Computed values

At the DFT-r2SCAN level, interstitial Ta in zinc-blende GeSi (space group F-43m) (remark: this charge state isn't settled) shows a d_min(Ta–Si), q = +1 of 2.43 Å.